SnNi₈ (space group I4/mmm), (001)-plane biaxial strain: +1.5% | SevenNet-l3i5 (machine-learned potential) (remark: without LO-TO splitting) | highest zone-center phonon 246 cm⁻¹
In₂Sr₃O₅Se (space group P4/mmm), lattice fixed to that of Ba₃In₂O₅Se | HSE12s | lowest optical phonon at the zone centre (negative if imaginary) -95.17 cm⁻¹